First-principles data

solid Ni(hfac)2(MeCN)2 (molecular crystal, space group Cmce, 2 formula units per primitive cell) was studied in rev-vdW-DF2, where its mean bond length ⟨d(Ni–N)⟩ equals 2.001 Å, its mean bond length ⟨d(Ni–O)⟩ equals 2.027 Å, its shortest intermolecular O···H distance equals 2.38 Å, its shortest intermolecular carbon–carbon contact distance equals 3.31 Å, its shortest intermolecular N···C distance equals 3.34 Å and its shortest intermolecular Ni···C distance equals 4.11 Å.